First-principles data

crystal	space group	case	theory	remark	result
Pb2ZrTiO6	Pmm2, no. 25	-	DFT-LDA	doubtful: it includes the strain energy of another functional's geometry	E_f -2.7 eV/atom
Si6Ge3CSn2	P1	-	PET-MAD-S 1.6 (machine-learned potential)	-	atomic volume 21 Å3/atom
MgCdZn2S4	P3m1	+2% biaxial strain in the (0001) plane, other dimensions held	HSE	-	calculated energy band gap 2.6 eV
ordered Ga1.5Al0.5O3	Cm, no. 8	ε_[001] = -0.75%, uniaxial	GFN1-xTB (tight binding)	-	atomic volume 11 Å3/atom